{"formula": "WAg₂Cu intermetallic", "sg": "P4/mmm", "xc": "LDA", "formation enthalpy [eV per atom]": 0.4}
{"formula": "rubidium lithium magnesium chloride RbLiMgCl₄", "sg": "I4mm", "xc": "PBEsol", "electron effective mass [m_0]": 0.45}
{"formula": "zinc hafnium oxide ZnHfO₃", "sg": "R3̄", "xc": "PBEsol", "electron effective mass [m_0]": 0.39}
{"formula": "BaGeP2S8", "sg": "C2/m", "xc": "PBEsol", "electronic density of states near the Fermi level (within about 0.4 eV) [states/eV per atom]": 0.174}
{"formula": "indium tungsten oxide In₆WO₁₂", "sg": "R3̄", "case": "-2.4% [0001] uniaxial strain", "xc": "PBE0", "calculated E_g^dir [eV]": 4.537}
{"formula": "Ru4RhAl5", "sg": "P4/mmm", "xc": "PBEsol", "electronic density of states near the Fermi level (within about 0.2 eV) [states/eV per atom]": 0.651, "VRH shear modulus G [GPa]": 115.0, "E_VRH [GPa]": 293.5, "elastic stiffness coefficient c11 [GPa]": 342.8, "elastic stiffness coefficient c12 [GPa]": 157.5, "elastic stiffness coefficient c13 [GPa]": 154.3}
{"formula": "TiMo₂Pt₂Al₃ intermetallic", "sg": "P4mm", "xc": "HISS+SOC", "volume [Å³ per atom]": 15}
{"formula": "titanium indium carbide Ti₂InC", "sg": "P6₃/mmc", "xc": "RPA@r2SCAN", "formation enthalpy [eV per atom]": -0.7}